First-principles data

orthorhombic cobalt digermanide in No. 64, under biaxial strain of +3% in the (100) plane
functional: HSE06
remark: without LO-TO splitting
top zone-centre optical mode: 283 cm^-1

rhombohedral Sn3Si5 in No. 160
functional: rev-vdW-DF2
lowest q = 0 optical phonon frequency ν_opt (minus sign if imaginary): 47.12 cm^-1

1T-zirconium ditelluride, [11-20] axis strained uniaxially by +1%
functional: r2SCAN+D3(BJ)
D(E) averaged from about 0.2 eV below to about 0.2 eV above E_F: 0.207 states/eV per atom
mean Fermi velocity ⟨v_F⟩: 3.805 10⁵ m/s
total energy per atom referenced to zero strain: 0.643 meV per atom
uniaxial stress σ (positive in tension): 0.688 GPa

IrAgZn4Si2 in P-6m2
functional: PBEsol
enthalpy of formation: -0.05 eV atom⁻¹

orthorhombic YIrAl2 in No. 63
functional: PET-OMat-S (machine-learned potential)
bulk modulus B_0: 93 GPa

tetragonal MgCdZn2S4 in No. 121, [110] axis strained uniaxially by +0.75%
functional: r2SCAN+D3(BJ)
computed direct band gap: 2.595 eV

CrB-type yttrium monosilicide
functional: HISS
computed bandgap energy: 0.00 eV
observed: band gap = 0 eV (metallic, no gap)

Mg3Hg3S4Se2 in P4mm
functional: r2SCAN+SOC
remark: doubtful: it includes the strain energy of another functional's geometry
enthalpy of formation: -0.79 eV atom⁻¹